Calculated properties

formula, space group, case, functional, remark, result, measured
3C-silicon carbide, F-43m, (111)-plane biaxial strain: +4.5%, GFN1-xTB (tight binding), -, computed minimum direct band gap 3.504 eV, "unstrained SiC (3C, F-43m): smallest direct gap 5.8 eV (X5v-X1c critical point transition, assigned with band calculation, reflectivity)"
hexagonal MgNb2B6, P6/mmm, -, PBEsol, -, cell volume per atom 9.0 Å³ per atom, -
tetragonal Mg2TeH2, I4/mmm, -, MS2, -, computed band-gap energy 0.00 eV, -
bct indium, -, (100)-plane biaxial strain: +3%, r2SCAN, doubtful, E_strain 10.20 meV/atom, -
monoclinic Cd6S2Te3Se, Cm, -, PBEsol, -, average distance from Te to its 4 nearest neighbors 2.772 angstrom; average distance from Se to its 4 nearest neighbors 2.640 angstrom, -
VTa2, I4/mmm, -, LDA, -, computed band-gap energy 0.00 eV, -
tetragonal VRuNi2, P4/mmm, -, PBEsol, -, elastic-constant Debye temperature T_D 539.9 K, -
rhombohedral scandium triiodide, R-3, "+3% biaxial strain in (0001), no Poisson relaxation", r2SCAN+D3(BJ), without LO-TO splitting, top zone-centre optical mode 245 cm^-1, -